Calculated properties

1. CaMgSi₂O₆ glass, reaction Si-O + H2O → Si-OH + H-O of one molecule with one Si-O bond, attack at Si 5-fold coordinated by O, leaving O linked to 2 Si and 1 Mg at 93° and 138° to the reacting bond, one 1.91 Å bond chosen for low product energy: PBE0-D3(BJ) on r2SCAN+rVV10 geometries (remark: not checked against measurements; a learned potential made the glass; other bonds change too; the search is unsure in glasses with a metal) initial-state energy (molecule next to the bond) referenced to the free gas and the bare glass -0.60 eV
2. combined attack of HF(aq) and H₃O⁺(aq) that cleaves the Si–N bond in silicon nitride modeled as the cluster Si(OH)₃-NHSiH₃, 3 extra explicit H2O, [preassociated etchant] = 1 M, associative mechanism: ωB97M-V/C-PCM//B3LYP-D4 (remark: this method missed its lab check; the change with temperature is unreliable; ωB97M-V's Si-N barriers are far below those from measured etch rates) per-bond log10 TST rate (rate in s⁻¹) for 1 M preassociated etchant at T = 80 °C 8.1
3. reaction Al(CH3CH(CH2)CH3)* + H* → Al* + CH3CH(CH3)CH3* on Al-terminated RuAl(100): harmonic transition-state theory on r2SCAN+rVV10//rev-vdW-DF2 (remark: the same calculation in rev-vdW-DF2 missed its lab check on barriers; a lower minimum lies just before the saddle) common logarithm of the rate constant of the forward reaction in s⁻¹ per site, at 200 °C and unit coverages -0.6, common logarithm of the rate constant of the forward reaction in s⁻¹ per site, at 300 °C and unit coverages 1.8, common logarithm of the rate constant of the forward reaction in s⁻¹ per site, at 400 °C and unit coverages 3.6
4. amorphous InGaZnO₄ cooled from the melt at 3 K/ps, O atom (neighbours Ga at 1.90 Å (which has 3 O), Zn at 1.95 Å (4 O), Zn at 2.02 Å (4 O), Zn at 2.04 Å (4 O); 2.84 Å from the defect) at an O vacancy (charge +1; the missing O was bonded to 1 Ga and 3 Zn; nearest metals Ga at 1.8 Å, Zn at 2.1 Å, Zn at 2.9 Å, Zn at 3.1 Å and Ga at 3.3 Å): HSE06 on r2SCAN geometries (remark: not checked against measurements; a learned potential made the glass; it may ionize in a larger cell; this form is never the stable one in HSE06) oxygen-17 isotropic hyperfine coupling (HFC) -69.7 MHz, principal ¹⁷O HFCC (smallest in magnitude) -57.5 MHz, principal ¹⁷O HFCC (middle in magnitude) -57.8 MHz, principal value of A(¹⁷O) with the largest magnitude -93.8 MHz